Compound; Symmetry; Theory; Result
scandium palladium telluride Sc4PdTe; No. 62; DFT-r2SCAN; "electron occupation of the 5p subshell per tellurium atom 4.6; E_F-referenced center of mass of the occupied Te 5p partial DOS -4.54 eV"
cesium potassium plutonium oxide CsK2PuO5; No. 71; r2SCAN+U; "electron occupation of the 5f subshell per plutonium atom 4.8; Pu 5f-band center vs. VBM (occupied states) -1.78 eV; electron occupation of the 2p subshell per oxygen atom 4.6; O 2p-band center vs. VBM (occupied states) -1.89 eV"
yttrium palladium zinc germanide Y2Pd4ZnGe3; No. 115; DFT-r2SCAN; "electron occupation of the 4d subshell per yttrium atom 2.0; E_F-referenced center of mass of the occupied Y 4d partial DOS -2.37 eV; electron occupation of the 4d subshell per palladium atom 9.3; E_F-referenced center of mass of the occupied Pd 4d partial DOS -3.69 eV; electron occupation of the 3d subshell per zinc atom 10; E_F-referenced center of mass of the occupied Zn 3d partial DOS -7.43 eV"
BaCuNpSe3; P21/m; r2SCAN+rVV10; "electron occupation of the 5p subshell per barium atom 6.0; Ba 5p-band center vs. VBM (occupied states) -13.85 eV; electron occupation of the 3d subshell per copper atom 9.8; Cu 3d-band center vs. VBM (occupied states) -2.63 eV; electron occupation of the 6d subshell per neptunium atom 2.1; electron occupation of the 5f subshell per neptunium atom 4.2"
Tm2Sn2O7 (thulium stannate); No. 227; DFT-r2SCAN; "electron occupation of the 2p subshell per oxygen atom 5.0; O 2p-band center vs. VBM (occupied states) -2.20 eV"
intermetallic Ta2W5Mo; No. 55; DFT-r2SCAN; "electron occupation of the 5d subshell per tantalum atom 4.0; E_F-referenced center of mass of the occupied Ta 5d partial DOS -2.49 eV; electron occupation of the 5d subshell per tungsten atom 4.9; E_F-referenced center of mass of the occupied W 5d partial DOS -2.62 eV; electron occupation of the 4d subshell per molybdenum atom 5.3; E_F-referenced center of mass of the occupied Mo 4d partial DOS -2.46 eV"
yttrium manganese cobalt silicide Y2MnCoSi2; No. 115; DFT-r2SCAN; "electron occupation of the 4d subshell per yttrium atom 2.2; E_F-referenced center of mass of the occupied Y 4d partial DOS -2.16 eV; electron occupation of the 3d subshell per manganese atom 5.6; E_F-referenced center of mass of the occupied Mn 3d partial DOS -3.13 eV; electron occupation of the 3d subshell per cobalt atom 7.9; E_F-referenced center of mass of the occupied Co 3d partial DOS -2.10 eV"
intermetallic Zr2AuAl2; No. 12; DFT-r2SCAN; "electron occupation of the 4d subshell per zirconium atom 3.0; E_F-referenced center of mass of the occupied Zr 4d partial DOS -1.59 eV; electron occupation of the 5d subshell per gold atom 9.5; E_F-referenced center of mass of the occupied Au 5d partial DOS -5.67 eV; electron occupation of the 3p subshell per aluminum atom 2.5; E_F-referenced center of mass of the occupied Al 3p partial DOS -2.61 eV"
kröhnkite (Na2Cu(SO4)2·2H2O); -; r2SCAN+U; "electron occupation of the 2p subshell per oxygen atom 5.0; O 2p-band center vs. VBM (occupied states) -3.16 eV"
intermetallic TaNiRuRh; No. 47; DFT-r2SCAN; "electron occupation of the 5d subshell per tantalum atom 3.8; E_F-referenced center of mass of the occupied Ta 5d partial DOS -3.31 eV; electron occupation of the 3d subshell per nickel atom 8.7; E_F-referenced center of mass of the occupied Ni 3d partial DOS -2.09 eV; electron occupation of the 4d subshell per ruthenium atom 7.3; E_F-referenced center of mass of the occupied Ru 4d partial DOS -2.73 eV"
C4H8ClF2NO2; P21/c; r2SCAN+rVV10; "electron occupation of the 2p subshell per carbon atom 2.3; C 2p-band center vs. VBM (occupied states) -5.51 eV; electron occupation of the 1s subshell per hydrogen atom 0.5; H 1s-band center vs. VBM (occupied states) -5.74 eV; electron occupation of the 2p subshell per oxygen atom 4.6; O 2p-band center vs. VBM (occupied states) -3.68 eV"
SiSF2; No. 52; r2SCAN+rVV10; "electron occupation of the 3p subshell per silicon atom 1.0; Si 3p-band center vs. VBM (occupied states) -4.85 eV; electron occupation of the 3p subshell per sulfur atom 4.5; S 3p-band center vs. VBM (occupied states) -2.01 eV; electron occupation of the 2p subshell per fluorine atom 5.6; F 2p-band center vs. VBM (occupied states) -5.09 eV"
intermetallic CeRu2Al10; No. 63; DFT-r2SCAN; "electron occupation of the 5d subshell per cerium atom 2.6; E_F-referenced center of mass of the occupied Ce 5d partial DOS -2.75 eV; electron occupation of the 4f subshell per cerium atom 1.1; E_F-referenced center of mass of the occupied Ce 4f partial DOS -0.50 eV; electron occupation of the 4d subshell per ruthenium atom 7.7; E_F-referenced center of mass of the occupied Ru 4d partial DOS -2.76 eV"
intermetallic TaNi9Ga2; No. 123; DFT-r2SCAN; "electron occupation of the 4p subshell per gallium atom 2.5; E_F-referenced center of mass of the occupied Ga 4p partial DOS -4.33 eV"
Te2SO7; No. 31; r2SCAN+rVV10; "electron occupation of the 5s subshell per tellurium atom 1.5; Te 5s-band center vs. VBM (occupied states) -8.39 eV; electron occupation of the 5p subshell per tellurium atom 1.8; Te 5p-band center vs. VBM (occupied states) -5.00 eV; electron occupation of the 3p subshell per sulfur atom 1.2; S 3p-band center vs. VBM (occupied states) -6.12 eV"
Y6PSe2S3; C2/m; DFT-r2SCAN; "electron occupation of the 4d subshell per yttrium atom 2.1; electron occupation of the 3p subshell per phosphorus atom 3.9; E_F-referenced center of mass of the occupied P 3p partial DOS -3.60 eV; electron occupation of the 4p subshell per selenium atom 4.7; E_F-referenced center of mass of the occupied Se 4p partial DOS -4.99 eV; electron occupation of the 3p subshell per sulfur atom 4.6"
scandium titanium aluminum nitride Sc2TiAlN; No. 123; DFT-r2SCAN; "electron occupation of the 3d subshell per scandium atom 1.8; E_F-referenced center of mass of the occupied Sc 3d partial DOS -2.25 eV; electron occupation of the 3d subshell per titanium atom 2.7; E_F-referenced center of mass of the occupied Ti 3d partial DOS -1.85 eV; electron occupation of the 3p subshell per aluminum atom 2.7; E_F-referenced center of mass of the occupied Al 3p partial DOS -2.07 eV"
potassium erbium bismuth selenide K2ErBiSe4; No. 10; r2SCAN+rVV10; "electron occupation of the 4p subshell per selenium atom 4.9; Se 4p-band center vs. VBM (occupied states) -1.63 eV"
Y2Pd4InSi3; P-4m2; DFT-r2SCAN; "electron occupation of the 5p subshell per indium atom 2.2; E_F-referenced center of mass of the occupied In 5p partial DOS -3.58 eV; electron occupation of the 3p subshell per silicon atom 2.9; E_F-referenced center of mass of the occupied Si 3p partial DOS -3.44 eV"
rubidium manganese chloride Rb3MnCl7; No. 127; r2SCAN+U+rVV10; "electron occupation of the 4p subshell per rubidium atom 6.0; Rb 4p-band center vs. VBM (occupied states) -8.74 eV; electron occupation of the 3d subshell per manganese atom 5.0; Mn 3d-band center vs. VBM (occupied states) -4.11 eV; electron occupation of the 3p subshell per chlorine atom 5.5; Cl 3p-band center vs. VBM (occupied states) -1.58 eV"
intermetallic La4NiSn; No. 11; DFT-r2SCAN; "electron occupation of the 5s subshell per tin atom 1.4; E_F-referenced center of mass of the occupied Sn 5s partial DOS -7.06 eV; electron occupation of the 5p subshell per tin atom 3.0; E_F-referenced center of mass of the occupied Sn 5p partial DOS -1.73 eV"
Y6Sc2Ag; P42/mnm; DFT-r2SCAN; "electron occupation of the 4d subshell per yttrium atom 2.1; E_F-referenced center of mass of the occupied Y 4d partial DOS -0.99 eV; electron occupation of the 3d subshell per scandium atom 1.7; E_F-referenced center of mass of the occupied Sc 3d partial DOS -0.75 eV; electron occupation of the 4d subshell per silver atom 9.7; E_F-referenced center of mass of the occupied Ag 4d partial DOS -4.97 eV"
AuSbTe; No. 156; r2SCAN+rVV10; "electron occupation of the 5d subshell per gold atom 9.5; E_F-referenced center of mass of the occupied Au 5d partial DOS -5.18 eV; electron occupation of the 5s subshell per antimony atom 1.9; E_F-referenced center of mass of the occupied Sb 5s partial DOS -9.28 eV; electron occupation of the 5p subshell per antimony atom 3.1; E_F-referenced center of mass of the occupied Sb 5p partial DOS -3.63 eV"
zirconium bismuth antimonide Zr6Bi2Sb; No. 189; DFT-r2SCAN; "electron occupation of the 4d subshell per zirconium atom 3.2; E_F-referenced center of mass of the occupied Zr 4d partial DOS -1.95 eV; electron occupation of the 6s subshell per bismuth atom 1.6; E_F-referenced center of mass of the occupied Bi 6s partial DOS -12.07 eV; electron occupation of the 6p subshell per bismuth atom 3.6; E_F-referenced center of mass of the occupied Bi 6p partial DOS -3.82 eV"